Q: What does DFT (LDA) give for TiSiO4 (No. 65) (-3% equibiaxial strain in (001))?
A: The volume is 8.6 Å³/atom.

Task: estimate the DFT-PBE result for Tl (P63/mmc).
Answer: density of states within about 0.2 eV of the Fermi level 0.442 states/eV per atom, shear modulus (Hill average) 5.14 GPa, Young's modulus (Hill average) 14.51 GPa, elastic constant C11 29.92 GPa, elastic constant C12 25.45 GPa and elastic constant C13 22.16 GPa
Measurements on it find a shear modulus of 2.7 GPa, a Young's modulus of 8.27 GPa, a C11 of 41.9 GPa (hexagonal, single crystal, 298 K), a C12 of 36.6 GPa (hexagonal, single crystal, 298 K) and a C13 of 29.9 GPa (hexagonal, single crystal, 298 K).